Pt₂Si₃C₃Sn₂ in P3m1, No. 156, B on the C site (next to 1 Si), on 1 of 12 sublattice sites; MACE-MPA-0 (machine-learned potential); substitution energy: 0.52 eV
AlTi₅I₂ in I4/mmm, No. 139, freestanding sheet, 1-layer slab; DFT (LDA); electron work function: 3.91 eV
AlB2-type VB2 in P6/mmm, neutral B vacancy, 24-atom cell, B-rich; PET-OMAD-S (machine-learned potential); formation energy: 1.03 eV
FeCdBr₄ in C2/m, No. 12; rVV10; lattice parameter a: 12.57 angstrom; lattice constant b: 3.877 angstrom; cell length c: 6.882 angstrom; D_calc: 4.915 g/cc; nearest-neighbor distance averaged over all atoms: 2.691 angstrom; cell angle beta (conventional cell): 100.5 degrees
YSc2In2N5 in Cm, neutral Sc vacancy (site 2 of 2), 30-atom cell, from the pure elements; DFT-PBEsol; formation energy: 9.28 eV
face-centered cubic Au, (111) surface, 14.2 Å thin film; r2SCAN+D3(BJ); density of states within about 0.2 eV of the Fermi energy: 0.279 states/eV per atom
orthorhombic NiGe in Pnma, (100) surface, 5.3 Å film; DFT-PBE; density of states within about 0.2 eV of the Fermi energy: 0.624 states/eV per atom
GeSb₂SeTe₃ in R3m, No. 160, freestanding sheet, 1-layer slab; rev-vdW-DF2 (remark: doubtful: the k-points may have missed a band edge, or a crossing of bands); electron band mass: 0.10 m0
W3Ge2Si4 in C2/m, Al substituting for Si (next to 2 Ge, 3 Si and 5 W), 1 in 12; DFT-PBEsol (remark: doubtful: it includes the strain energy of another functional's geometry); substitution energy: 0.19 eV
NbTaLi₂O₆ in R3, No. 146; r2SCANh; computed band gap: 4.74 eV
AgIrSi₂ in Pmn2₁, No. 31; DFT-r2SCAN; atomic volume: 15.3 Å3/atom
GeSb₂Te₄ in R3̄m, No. 166, (101̄1) surface, 11.0 Å thin film; DFT-r2SCAN (remark: doubtful: it includes the strain energy of another functional's geometry); E_surf: 0.20 J/m^2